{"formula": "low-density a-InGaZnO4 (ρ = 4.75 g/cm³)", "case": "Ga atom (bonded to 4 O at 1.80 to 1.90 Å), melt-quench model no. 2, without defects", "xc": "HSE06 on r2SCAN geometries", "remark": "such values missed their lab check; a learned potential made the glass", "C_Q (e²qQ/h) of ⁷¹Ga [MHz]": 20.9}